Simulation summary

C₈H₇F₃O₆PbS [#2]
functional: r2SCAN+rVV10
electric field gradient Vzz at Pb: -35.8 ×10²¹ V/m²
EFG asymmetry parameter η at the Pb site: 0.28
electric field gradient Vzz at S: 1.34 ×10²¹ V/m²
EFG asymmetry parameter η at the S site: 0.98
absolute value of the nuclear quadrupole coupling constant of sulfur: 2.25 MHz
highest ν_NQR(S): 1.29 MHz

Cl6 H5 O2 Sb1 [#15]
functional: r2SCAN+rVV10
modulus of rigidity: 6.0 GPa
Young's modulus: 15.6 GPa
ν: 0.30
mass density: 2.57 g/cm³
modulus of hydrostatic compression: 13.2 GPa
universal anisotropy factor AU: 1.2